Simulation summary

At the PBE+D3(BJ) level, 2H-WSe2 shows a mean electron effective mass of 0.45 m_e.

According to r2SCAN meta-GGA, monoclinic GeSnO4 (P2_1/m) has a mean electron effective mass of 0.25 m_e.

According to DFT (PBE), CdAlGaS4 (I-4) (1 + 1 superlattice) has a mean electron effective mass of 0.23 m_e.

At the DFT (PBE) level, rhombohedral AlGaPAs (R3m) shows a mean electron effective mass of 0.11 m_e.

According to mBJ, Na2MgGeO4 (C2/m) has a mean electron effective mass of 0.51 m_e.

At the DFT-LDA level, tetragonal Al2PAs (P-4m2) shows a mean electron effective mass of 0.29 m_e.

At the LAK level, orthorhombic BaSrZrTiO6 (Pmm2) (SL with (m, n) = (2, 2)) shows a mean electron effective mass of 2.25 m_e.

According to SCAN, tetragonal KNbO3 (P4mm) (remark: doubtful) has a mean electron effective mass of 0.45 m_e.

According to DFT-LDA, orthorhombic InAlP2 (Pmc2_1) has a mean electron effective mass of 0.30 m_e.

At the DFT (PBE) level, cubic HfO2 (Fm-3m) shows a mean electron effective mass of 0.83 m_e.

According to DFT-LDA, GaScAs2 (R3m) has a mean electron effective mass of 0.07 m_e.

According to DFT (PBE), rhombohedral Pb3CdSe2S2 (R3m) (SL with (m, n) = (2, 2)) has a mean electron effective mass of 0.14 m_e.

Measurements on GaP (F-43m) find an electron mass of 0.25 m_e (n-type, cyclotron mass, B along [100], pulsed-field cyclotron resonance). At the DFT (PBE) level, zinc-blende GaP (F-43m) shows a mean electron effective mass of 0.32 m_e.

According to r2SCAN meta-GGA, monoclinic InAlO3 (Cm) has a mean electron effective mass of 0.30 m_e.

According to DFT (PBE), tetragonal TaNbO4F2 (P4/mmm) (SL with (m, n) = (1, 1)) (remark: doubtful) has a mean electron effective mass of 0.53 m_e.

At the rev-vdW-DF2 level, monoclinic SnGeTeSe (Pm) (remark: doubtful) shows a mean electron effective mass of 0.19 m_e.

According to SCAN, tetragonal RbKNb2O6 (P4mm) (SL with (m, n) = (1, 1)) (remark: doubtful) has a mean electron effective mass of 0.52 m_e.

At the r2SCAN meta-GGA level, tetragonal MgCdSi2As2P2 (P-4) (SL with (m, n) = (2, 2)) shows a mean electron effective mass of 0.47 m_e.

According to r2SCAN meta-GGA, ScGaAlBP4 (Pm) (1 + 1 superlattice) has a mean electron effective mass of 0.44 m_e.

According to DFT (PBE), CdHgZn2Te4 (P3m1) (1 + 1 superlattice) has a mean electron effective mass of 0.05 m_e.

According to DFT (PBE), cubic CsTlCl3 (Fm-3m) has a mean electron effective mass of 0.33 m_e.

At the DFT (PBEsol) level, rhombohedral NaLiTaNbO6 (R3) (SL with (m, n) = (1, 1)) shows a mean electron effective mass of 1.35 m_e.

At the PBE+D3(BJ) level, trigonal In3GaSe2S2 (P3m1) shows a mean electron effective mass of 0.11 m_e.

At the DFT (PBEsol) level, KLaHfTiO6 (Pmm2) (2 + 2 superlattice) shows a mean electron effective mass of 1.05 m_e.

At the DFT (PBEsol) level, rhombohedral KTlTeCl6 (R-3m) (SL with (m, n) = (2, 2)) (remark: doubtful) shows a mean electron effective mass of 0.43 m_e.

According to DFT (PBEsol), rhombohedral BaSrHfZrO6 (R-3m) (SL with (m, n) = (2, 2)) has a mean electron effective mass of 0.48 m_e.

At the r2SCAN meta-GGA level, rhombohedral LaYLuAlO6 (R3) (SL with (m, n) = (1, 1)) shows a mean electron effective mass of 0.63 m_e.

According to DFT (PBE), orthorhombic ZrSSe (I2_12_12_1) has a mean electron effective mass of 0.97 m_e.

At the DFT (PBE) level, layered hexagonal ScN shows a mean electron effective mass of 0.35 m_e.

According to MS2, hexagonal TiSiC2 (P6_3mc) has a mean electron effective mass of 0.72 m_e.

At the DFT (PBEsol) level, trigonal Sc2InN3 (P3m1) shows a mean electron effective mass of 0.27 m_e.

According to DFT-LDA, rhombohedral Y2ScInN4 (R-3m) (SL with (m, n) = (1, 1)) has a mean electron effective mass of 0.39 m_e.